formula  symmetry  functional  remark  ΔH_mix relative to LiLuTe2 (P-3m1) and AgLuTe2 (P-3m1) [meV atom⁻¹]
LiAgLu2Te4  P2/m  LDA  doubtful: it includes the strain energy of another functional's geometry  2.472